| formula | symmetry | case | method | remark | result |
|---|---|---|---|---|---|
| SiN2 | Pa-3 | Nb substituting for Si, 1 in 16 | r2SCAN+D3(BJ)-ATM | - | computed width of the largest electronic gap close to EF 1.786 eV; computed highest occupied to lowest unoccupied eigenvalue gap 0.740 eV |
| B2 YIn | - | neutral missing In atom, supercell of 32 atoms, under yttrium-rich conditions | DFT-HSE06 | doubtful: it includes the strain energy of another functional's geometry | defect formation enthalpy ΔHf 0.0 eV |
| orthorhombic NiSi(1 0 0) | Pmmn | 8.8-Å-thick slab | r2SCAN+rVV10 | - | near-Fermi-level density of states (DOS, window half-width ≈ 0.2 eV) 0.376 states/eV per atom |
| monoclinic Bi7SbS12 | Pm | - | rev-vdW-DF2 | - | hole eff. mass (directional harmonic avg.) 2.059 m0; energy relative to the composition-weighted average of Sb2S3 and Bi2S3 in their Pnma forms 0.827 meV per atom |
| orthorhombic ordered Mg0.375Cd0.5Zn0.125O | Pmm2 | neutral missing Mg atom (site 2 of 2), 32 atoms per supercell | AM05 | doubtful: the moment doesn't fit the electron count, so bands are partly filled on this k-mesh | net magnetic moment of the simulation cell (spin only) 1.733 Bohr magnetons; maximum spin magnetic moment on a single atom 0.219 Bohr magnetons |
| cubic Zr3Zn3N | Fd-3m | Au on the Zn site (12-fold site), 1 out of 12 | HISS | - | near-Fermi-level density of states (DOS, window half-width ≈ 0.4 eV) 0.489 states/eV per atom |
| rhombohedral WTi2VC4(11-20) | R3m | 7.5-Å-thick slab | DFT-PBEsol | - | work function Φ 4.2 eV |
| tetragonal RuGeSi(0 0 1) | P4/nmm | 5.4-Å-thick slab | DFT-HSE06 | - | computed energy band gap 0.0 eV |
| hexagonal CrPdP(10-10) | P-62m | 16.4-Å-thick slab | DFT-HSE06 | - | near-Fermi-level density of states (DOS, window half-width ≈ 0.2 eV) 0.192 states/eV per atom; spin polarisation of the electronic states near the Fermi level 12.06 %; maximum spin magnetic moment on a single atom 3.585 Bohr magnetons |
| tetragonal BaMgCuAs2(1 0 0) | I-4m2 | 8.4-Å-thick slab | DFT-r2SCAN | - | near-Fermi-level density of states (DOS, window half-width ≈ 0.2 eV) 0.242 states/eV per atom |
| cubic PoSe3(0 0 1) | Im-3m | 11.7-Å-thick slab | DFT-PBEsol | doubtful | near-Fermi-level density of states (DOS, window half-width ≈ 0.2 eV) 0.530 states/eV per atom |
| HfTi2MoN4 | P-3m1 | (11-20) surface, 4.4 Å film | DFT-r2SCAN | - | near-Fermi-level density of states (DOS, window half-width ≈ 0.2 eV) 0.731 states/eV per atom |
| Si4GeSn3 | P3m1 | In substituting for Sn (site 1 of 3), 16.7% In | DFT-PBEsol | - | near-Fermi-level density of states (DOS, window half-width ≈ 0.4 eV) 0.153 states/eV per atom |
| Mg2Rh5ZnB2 | P4/mbm | Ag substituting for Mg, 1 in 8 | DFT-r2SCAN | - | a 9.352 angstrom; lattice parameter c 2.899 angstrom; average bond length at the dopant site (15 nearest neighbors) 2.855 angstrom; volume change per atom 0.196 % |
| hexagonal AlB2 | P6/mmm | Au on the Al site, 1 out of 24 | DFT-PBEsol | - | near-Fermi-level density of states (DOS, window half-width ≈ 0.4 eV) 0.135 states/eV per atom |
| monoclinic PdAg4Sn(0 1 0) | C2/m | 6.4-Å-thick slab | HSE12s | - | computed energy band gap 0.0 eV |
| rhombohedral Hf2Nb2WC5 | R3m | Ge on the C site (next to 6 Hf), 1 out of 20 | DFT-r2SCAN | - | near-Fermi-level density of states (DOS, window half-width ≈ 0.4 eV) 0.275 states/eV per atom |
| Y3Zn2Ga | P-3m1 | (11-20) surface, 10.0 Å film | SOGGA | - | computed energy band gap 0.0 eV |
| tetragonal U2SbN2(1 0 1) | I4/mmm | 7.3-Å-thick slab | DFT-HSE06 | doubtful | CBM depth below vacuum 2.3 eV |
| Pt5In | - | (010) film, about 12 Å thick | HISS | - | computed energy band gap 0.0 eV |
| double perovskite Ca2ScOsO6(0 1 0) | - | 5.6-Å-thick slab | r2SCAN+D3(BJ)-ATM | not the ground state | net magnetic moment μ 0.3 Bohr magnetons per atom |
| rhombohedral Mg4Au2Sn | R-3m | Pb on the Sn site, 1 out of 4 | r2SCAN+SOC | - | near-Fermi-level density of states (DOS, window half-width ≈ 0.4 eV) 0.309 states/eV per atom |
| monoclinic SrAg3Ga2 | C2/m | - | PET-MAD-S 1.6 (machine-learned potential) | - | volume per atom 21 Å³ per atom |
| Y10Sn3As3 | P-62m | neutral H interstitial, 32-atom cell | HISS | - | near-Fermi-level density of states (DOS, window half-width ≈ 0.4 eV) 0.512 states/eV per atom |